DFT results

Task: estimate the r²SCAN+rVV10 result for Nb4SnBa6O18 (R-3m, rhombohedral).
Answer: enthalpy of formation -3.2 eV per atom

Experimentally, PbSeO3 (P21/m) has a formation enthalpy of -537.6 kJ/mol (monoclinic, 298 K).
Task: estimate the optB86b-vdW result for PbSeO3 (P21/m).
Answer: enthalpy of formation -1.1 eV per atom

Q: What does r²SCAN+rVV10 give for Mg24Zn7MnTe32 (P-43m)?
A: The enthalpy of formation is -0.9 eV per atom.

Q: What does HSE06+D3 give for Ta3SI4Cl3 (P3m1, trigonal)?
A: The enthalpy of formation is -1.0 eV per atom.

Task: estimate the r²SCAN+rVV10 result for LiGaS2 (Pna21).
Answer: enthalpy of formation -1.2 eV per atom

Q: What does r²SCAN+rVV10 give for Mg2P2Se6 (R-3, rhombohedral)?
A: The enthalpy of formation is -0.7 eV per atom.

Task: estimate the r²SCAN+rVV10 result for Bi3AsS6 (P21/m, monoclinic).
Answer: enthalpy of formation -0.3 eV per atom

Q: What does r2SCAN give for LiBa4Bi3O11 (Amm2)?
A: The enthalpy of formation is -2.0 eV per atom.

Task: estimate the r²SCAN+rVV10 result for Sn16Zn8Cd7TaSb32 (P-4, tetragonal).
Answer: enthalpy of formation 0.0 eV per atom

Q: What does r2SCAN give for V3MgO9 (C2/c, monoclinic)?
A: The enthalpy of formation is -2.4 eV per atom.

Q: What does r2SCAN give for MgRu2Si (Cmcm)?
A: The enthalpy of formation is -0.4 eV per atom.

Q: What does PBEsol give for GeSi2O6 (C2/c)?
A: The enthalpy of formation is -2.4 eV per atom.

Q: What does r²SCANh give for ordered In0.0625Ga0.6875Al0.25P (I-42m, tetragonal)?
A: The enthalpy of formation is -0.6 eV per atom.

Q: What does r2SCAN give for Ga2Mg4Lu (Cmmm, orthorhombic)?
A: The enthalpy of formation is -0.2 eV per atom.

Task: estimate the r²SCAN+rVV10 result for Zr2ScN3 (P-3m1, trigonal).
Answer: enthalpy of formation -2.1 eV per atom

Q: What does r2SCAN give for Nd3SbTe2 (Immm, orthorhombic)?
A: The enthalpy of formation is -1.6 eV per atom.

Q: What does revTPSS give for PtIn (C2/m)?
A: The enthalpy of formation is -0.5 eV per atom.

Task: estimate the HSE06 result for AlCdCuS3 (C2221, orthorhombic).
Answer: enthalpy of formation -0.9 eV per atom

Task: estimate the r2SCAN result for MgZnSnO4 (P4322).
Answer: enthalpy of formation -2.1 eV per atom

Task: estimate the r2SCAN result for BiPdLi (F-43m, cubic).
Answer: enthalpy of formation -0.4 eV per atom

Task: estimate the r²SCAN+U result for VCu3O6 (Cmc21, orthorhombic).
Answer: enthalpy of formation -1.3 eV per atom

Q: What does r2SCAN give for cubic perovskite lead hafnate?
A: The enthalpy of formation is -2.7 eV per atom.

Task: estimate the r2SCAN result for InSc2Se4 (Cmcm, orthorhombic).
Answer: enthalpy of formation -1.5 eV per atom

Q: What does r2SCAN give for Zn4Pd (I4/m, tetragonal)?
A: The enthalpy of formation is -0.3 eV per atom.

Task: estimate the r2SCAN result for Ag3Pt (Pm-3m, cubic).
Answer: enthalpy of formation 0.0 eV per atom

Task: estimate the r2SCAN result for RbSnTe2 (I4/mcm).
Answer: enthalpy of formation -0.7 eV per atom

Task: estimate the HSE06 result for Mg2VO3 (I4/mmm).
Answer: enthalpy of formation -2.7 eV per atom

Q: What does r2SCAN give for Ir5NiSc2B2 (P4/mbm, tetragonal) (spin polarisation off)?
A: The enthalpy of formation is -0.7 eV per atom.

Q: What does r2SCAN give for Ir3Fe (I4/mmm, tetragonal)?
A: The enthalpy of formation is -0.1 eV per atom.

Task: estimate the r2SCAN result for BaPt5Si12 (C2/m).
Answer: enthalpy of formation -0.5 eV per atom

Q: What does r²SCANh give for Sn15ZrS32 (R-3m, rhombohedral)?
A: The enthalpy of formation is -0.6 eV per atom.

Task: estimate the r2SCAN result for Nb4Li2O11 (C2/c, monoclinic).
Answer: enthalpy of formation -2.8 eV per atom